First-principles data

compound  space group  case  theory  remark  density of states within about 0.2 eV of the Fermi level [states/eV per atom]
Ru1 Ta1 V2  #216  (110)-oriented surface, film 4.3 angstroms in thickness  PBEsol  doubtful  1.055